Crystal, Symmetry, Case, Functional, Volume [Å³ per atom]
FeCo3Pd3, Imm2, at 12 GPa, DFT (PBEsol), 11.9